Calculated properties

optB88-vdW//rev-vdW-DF2 run on BHOC(CF3)(CHC(CF3)(O))(ads) → BOC(CF3)(CHC(CF3)(O))(ads) + H(ads) on Ir(211) (remark: not checked against measurements) finished: reaction energy for separately adsorbed reactants and products = -1.00 eV
HSE06 ΔSCF on r2SCAN+rVV10 geometries run on a-SiO2 (4.1 Si-CH3/nm²), O atom (in C11H20O2; bonded to C, and to Si of the surface; accepting an H bond from O) of reacted 2,2,6,6-tetramethyl-3,5-heptanedione (enol) (turned into C12H23O2 (with CH3 from the slab, on Si)), adsorbate coverage of 0.34 per nm² (remark: its lab check passed, but had no case like this; one small patch, and a learned potential made the glass; other products may be lower) finished: E_B(O 1s) (adsorbate-free surface E_vac = 0, calibrated to one experimental line) = 537.09 eV, binding energy offset of the oxygen 1s photoemission peak from the substrate's own peak = -0.19 eV
DFT-LDA run on (In, Y)-codoped w-AlN with In on 8.33% and Y on 8.33% of cation sites, unstressed, disorder represented by a single Al40In4Y4N48 quasirandom cell (remark: the same calculation in r2SCAN+rVV10 missed its lab check) finished: thickness coupling coefficient kt² = 8.4 %
r2SCAN on r2SCAN+rVV10 geometries run on (Sc_Al, V_N) defect pair at the 180° domain wall parallel to (10-10) in hexagonal wurtzite AlN, IDB* (zigzag) domain wall, defect charge +1, positions (0.333, 0.667, 0) and (0.333, 0.667, 0.5) in units of the non-polar parent lattice vectors, 93 Å² of wall per defect (remark: not checked against measurements; uncorrected for its images' field, which can attract the wall) finished: defect–wall interaction energy, with attraction counted as positive = 0.205 eV, absolute difference in defect energy between the two domains = 0.217 eV
r2SCAN meta-GGA run on cubic AlOs (Pm-3m, no. 221), interstitial Cl (Cl_i) diffusion, Cl surrounded by 3 Al and 2 Os at the rate-determining saddle point for three-dimensional diffusion (remark: rough, from a coarse k-mesh) finished: trace of the relaxation volume tensor = 24.2 Å3
r2SCAN-D4//ωB97X-D3(BJ) run on dissociative electron capture by gaseous SnHBr to give SnH + Br⁻ (remark: not checked against measurements) finished: 0 K thermochemical threshold energy = 0.06 eV
r2SCAN+rVV10 run on pseudomorphic tantalum on aluminum (110) (remark: this method missed its lab check on wetting) finished: energy cost per film atom of growing monolayer 1 from strain-free bulk metal (negative when wetting is favoured) = 1.24 eV, ΔE_f (ML 2) per atom vs. unstrained bulk metal = -0.03 eV, ΔE_f (ML 3) per atom vs. unstrained bulk metal = 0.31 eV, γ(1 ML/substrate) − γ(bare substrate), with μ_metal = E_bulk = 1.77 J/m^2, monolayer binding energy per adatom, relative to atoms in vacuum, for the first ML (> 0 if bound) = 7.06 eV, energy per atom for the first ML to go subsurface, under the outermost substrate layer = -1.61 eV
PBE0-D3(BJ)//ωB97X-D3(BJ) run on gaseous CFClBrI, name: bromochlorofluoroiodomethane finished: vertical ionisation energy (VIE) = 9.70 eV, adiabatic ionisation energy = 9.54 eV
r2SCAN meta-GGA run on non-crystalline In–Ga–Zn oxide with [In]:[Ga]:[Zn] = 3:1:1, Zn atom (bonded to 5 O; 3.90 Å from the defect) at an O vacancy holding one H (charge -1; as H on metal; the missing O was bonded to 2 In and 1 Zn; nearest metals In at 1.6 Å, In at 2.1 Å, In at 2.2 Å, Zn at 2.6 Å and Zn at 3.1 Å) (remark: such values missed their lab check; a learned potential made the glass; it may ionize in a larger cell; metals trap two of the electrons, and in HSE06 such forms are almost never as stable as charge +1) finished: ⁶⁷Zn NMR quadrupolar coupling parameter C_Q = 24.3 MHz, quadrupolar asymmetry parameter η_Q = 0.08
r2SCAN meta-GGA run on amorphous InGaZnO4, O atom (of a hydroxyl; neighbours Ga at 1.95 Å (which has 4 O), Ga at 1.95 Å (5 O); H at 0.976 Å; 0.98 Å from the defect) at interstitial H (charge -1; as a hydroxyl; nearest metals Ga at 2.4 Å, Ga at 2.5 Å, Zn at 2.8 Å, Ga at 2.9 Å and Ga at 3.1 Å) (remark: not checked against measurements; a learned potential made the glass; metals trap two of the electrons, and in HSE06 such forms are almost never as stable as charge +1; without the cell's charged background, about 0.2 eV higher per unit of positive charge; with the core hole its sign may differ) finished: initial-state chemical shift of the O 1s binding energy from its mean in the defect-free film = 1.37 eV, O 1s BE shift (initial state only, same atom, defective minus pristine) = 1.65 eV
r2SCAN+rVV10//rev-vdW-DF2 run on surface reaction cyclo[C(CHC)CHCHCHCHCH](ads) → cyclo[C(CC)CHCHCHCHCH](ads) + H(ads) on Ru(10-15) (remark: not checked against measurements) finished: reaction energy for separately adsorbed reactants and products = -0.08 eV
scalar-relativistic MP2 run on free pair of neutral aluminum and sulfur atoms, spin-polarized (unrestricted), lowest state found (remark: unlike r2SCAN's) finished: 2M_S at R = 0.3 Å = 3